Computed values

MoNbSe$_{4}$ [P$\bar{6}$m2, No. 187] / r2SCAN+rVV10 / density of states within about 0.2 eV of the Fermi level: 0.443 states/eV per atom